First-principles data

[r²SCAN+U] cesium potassium molybdenum fluoride (Cs2KMoF6) (Fm-3m): G = 18 GPa, Young's modulus = 48 GPa
[r2SCAN] barium indium ruthenium oxide (Ba3InRu2O9) (P6_3/mmc): G = 60 GPa, Young's modulus = 156 GPa
[r²SCAN+D4] 3R-GaSe: G = 19 GPa, Young's modulus = 48 GPa
[r²SCAN+rVV10] KCd2Bi2 (P4/nmm): G = 11 GPa, Young's modulus = 31 GPa
[r²SCAN+rVV10] cadmium chromium oxide (Cd3CrO6) (P-1): G = 25 GPa, Young's modulus = 70 GPa
[r2SCAN] Mn4FeGa (Amm2): G = 55 GPa, Young's modulus = 139 GPa
[r2SCAN] stannite Cu2ZnSnSe4: G = 27 GPa, Young's modulus = 70 GPa
[r2SCAN] In2TeSe (P-6m2): G = 11 GPa, Young's modulus = 26 GPa